DFT results

## bare wurtzite ZnO(10-10) surface, surface Zn atom (bonded to 3 O, and to O of the adsorbate; 0.1 Å above the adsorbate-free surface's top heavy atom) beside reacted MoO2Cl2 (split into ClMoO2 (on O and Zn) and Cl (on Zn)), surface concentration Γ = 0.75 nm⁻²
PBEsol ΔSCF on r2SCAN+rVV10 geometries results
remark: its lab check passed, but had no case like this; its calibration, in a metal, may not carry over; other products may be lower
Zn 2p3/2 core ionization energy (relative to the vacuum level of the surface with no adsorbate, calibrated using one experimental peak): 1026.43 eV